1. monoclinic SrSbO3 in C2/m: hybrid DFT (HSE06) computed band gap E_g 1.89 eV
2. tetragonal intermetallic CoNi3Pt4 in I4/mmm: DFT (PBEsol) computed band gap E_g 0.00 eV
3. hexagonal ZnS: hybrid DFT (HSE06) computed band gap E_g 3.37 eV [experimental value: band gap 3.91 eV (2H, 2 K, gap at Gamma)]
4. SrIr2As2 in I4/mmm, (100) surface, 8.1 Å film: DFT (r2SCAN) computed band gap E_g 0.00 eV
5. orthorhombic intermetallic IrNi5(010) slab in Amm2, 6.4 Å thick layer: DFT (r2SCAN) computed band gap E_g 0.00 eV
6. PtNiAgAl3 in P3m1: hybrid DFT (HSE06) computed band gap E_g 0.00 eV
7. HfSb2 in Pnnm, (010) surface, 18.7 Å film: HISS computed band gap E_g 0.00 eV
8. MgIrRhAl in F-43m, (110) surface, 6.4 Å film: hybrid DFT (HSE06) computed band gap E_g 0.00 eV
9. tetragonal intermetallic SrSc4Zn5 in P4/mmm: hybrid DFT (HSE06) computed band gap E_g 0.00 eV
10. Sc3Ag3Te4Se2 in C2/m: SCAN+rVV10 computed band gap E_g 0.50 eV
11. orthorhombic MgPb4S4Se(100) slab in Imm2, 8.1 Å thick layer: hybrid DFT (HSE06) computed band gap E_g 2.06 eV
12. intermetallic YbIr, (110)-oriented slab, ~12 Å thick, outermost Ir replaced by Pd: DFT-LDA computed band gap E_g 0.00 eV
13. monoclinic intermetallic Fe2Pd8Au(001) slab in C2/m, 11.8 Å thick layer: HSE12 computed band gap E_g 0.00 eV
14. monoclinic vanadium niobium oxide (VNbO4) in C2/m, (110) slab, 7.3 Å thick layer: DFT (r2SCAN) computed band gap E_g 0.64 eV
15. tetragonal intermetallic Y5PtZn4 in P4/mmm: r2SCAN+SOC computed band gap E_g 0.00 eV
16. monoclinic Y6CSe3S2 in C2/m: hybrid DFT (HSE06) computed band gap E_g 0.00 eV
17. orthorhombic rubidium palladium oxide (Rb2PdO2) in Cmc21: WC computed band gap E_g 1.17 eV
18. scandium selenide (Sc3Se), (001)-oriented slab, ≈8-Å-thick layer: hybrid DFT (HSE06) computed band gap E_g 0.00 eV
19. tetragonal intermetallic Sr3MgIn2 in P4/mmm: r2SCAN+SOC computed band gap E_g 0.00 eV
20. Zn4S3Te in R3m, (11-20) surface, 9.8 Å film: HSE12s+SOC computed band gap E_g 2.44 eV
21. tetragonal Cs2Rb2OAt2(100) slab in I4/mmm, 5.7 Å thick layer: TASK (remark: doubtful: the result may have an error that comes from the set-up or the analysis) computed band gap E_g 2.47 eV
22. tetragonal intermetallic Ir4RhAl5(110) slab in P4/mmm, 8.5 Å thick layer: hybrid DFT (HSE06) computed band gap E_g 0.00 eV
23. Nb5Pd2 in I4/mmm, (100) surface, 6.6 Å film: rev-vdW-DF2 computed band gap E_g 0.00 eV
24. Mg3S2Se in Cc, (010) surface, 18.3 Å film: HISS computed band gap E_g 4.43 eV
25. monoclinic AuPO4 in C2/c: DD-r2SCANH computed band gap E_g 4.37 eV
26. rhombohedral gold cobalt sulfide (AuCoS2) in R-3m: PBEsol+SOC (remark: doubtful: the gap is so narrow that the bands may be crossed or inverted) computed band gap E_g 0.07 eV
27. LiInSi2O6 in C2/c: HSE12 computed band gap E_g 6.22 eV
28. monoclinic calcium cadmium iodide (CaCdI4) in C2/m, 2D sheet, 1 ML: HSEsol computed band gap E_g 3.41 eV
29. intermetallic Ti2Al3, (100)-oriented slab, roughly 8 Å in thickness, a {110} face of the cubic parent, outermost aluminum substituted with germanium: DFT-LDA computed band gap E_g 0.00 eV
30. Y3ScIr4 in P4/mmm, (110) surface, 11.6 Å film: vdW-DF2 computed band gap E_g 0.00 eV
31. tetragonal lanthanum copper gold germanide (LaCuAuGe2) in I-4m2, (100) slab, 8.5 Å thick layer: hybrid DFT (HSE06) computed band gap E_g 0.00 eV
32. tetragonal tungsten germanide (WGe2) in I4/mmm, (101) slab, 15.3 Å thick layer: hybrid DFT (HSE06) computed band gap E_g 0.00 eV